Computed values

compound  space group  case  method  remark  result
ScIr7  Fm-3m  -  r2SCAN  -  ΔEf -0.4 eV atom⁻¹
Ti3TaRu3Cu2  I4mm  (001) surface  the study of adsorption in HSE06 (starting from r²SCAN's structures)  -  ΔE_H* (HSE06) -1.06 eV; E_ads of CO (HSE06) -4.59 eV; HSE06 adsorption energy of H relative to that of CO 3.53 eV
InVO2F4  P21/m  -  r²SCAN+rVV10  -  theoretical density 3.86 g/cc; E_hull (compound itself excluded from the hull) 72 meV atom⁻¹; atomisation energy per atom 4.79 eV atom⁻¹
Gd2Pd2O7  Imma  (110) face  r2SCAN  may be polar  surface energy γ 1.4 J/m2
AgVMoO5(TeO3)  P21/c  -  r2SCAN  -  bulk modulus 24 GPa
Ir6In2SnB3  P-62m  nonmagnetic calculation  r2SCAN  -  mean atomic volume 15 Å³ per atom
Co3RuPd2  R3m  -  r2SCAN  -  theoretical density 10.58 g/cc; E_hull (compound itself excluded from the hull) 108 meV atom⁻¹; atomisation energy per atom 4.68 eV atom⁻¹; DOS at EF 0.83 per eV per atom
Eu3Ru2H10  P-4m2  -  r2SCAN  -  mean atomic volume 13 Å³ per atom